Crystal	Space group	System	Functional	Remark	Result
SnPtS3Te	P3m1	P substituting for S (site 2 of 3), 1 in 12	rev-vdW-DF2	-	D(E) averaged from about 0.4 eV below to about 0.4 eV above EF 0.389 states/eV per atom
Sc2IrPt(110) surface	P4/mmm	4.5 Å film	DFT (LDA)	doubtful	D(E) averaged from about 0.2 eV below to about 0.2 eV above EF 0.623 states/eV per atom
FePt2	P-62m	-	DFT-HSE06	doubtful: it includes the strain energy of another functional's geometry	formation energy per atom -0.43 eV/atom
Nb2Fe	I4/mmm	neutral niobium vacancy (V_Nb), 27-atom cell, Nb-rich	DFT-HSE06	doubtful: it includes the strain energy of another functional's geometry	formation energy 4.30 eV
R-phase bismuth ferrite	-	molybdenum replacing iron (Mo_Fe), 1 in 6	DFT-r2SCAN	-	cell parameter a 5.606 Å; length of lattice vector c 13.92 Å; avg. dopant–NN distance (6 neighbors) 2.064 Å; relative variation of the volume per atom 1.391 %
YB2C	Pbam	(010) surface, 3.4 Å film	DFT-PBEsol	-	work function Φ 2.81 eV
Au3InBi2	C2/m	zinc replacing indium (Zn_In), 1 in 6	DFT-PBEsol	doubtful	D(E) averaged from about 0.4 eV below to about 0.4 eV above EF 0.331 states/eV per atom
cadmium diarsenide (CdAs2)	P41212	(001)-oriented surface, 20.6 Å film	DFT-r2SCAN	-	E_vac − E_VBM 4.73 eV